{"compound": "alpha-Al2O3", "system": "pair made of substitutional N on the O site and substitutional N on the O site (NO–NO), charge +2, spin 1, about C1 symmetry, nucleus: Al with 5 O at 1.79 to 1.98 Å and 1 N at 2.25 Å, 2.25 Å from the atom with the most spin", "method": "r2SCAN on HSE06 geometries", "²⁷Al quadrupolar coupling constant [MHz]": 4.16, "Voronoi spin population of the atom [electrons]": 0.026}
{"compound": "wurtzite AlN", "system": "substitutional Cl on the N site (ClN), charge +1, spin 1/2, about Cs symmetry, nucleus: Al with 4 N at 1.87 to 1.90 Å, 3.32 Å from the atom with the most spin", "method": "PBEsol on HSE06 geometries", "²⁷Al quadrupolar coupling constant [MHz]": -1.47, "Voronoi spin population of the atom [electrons]": 0.013}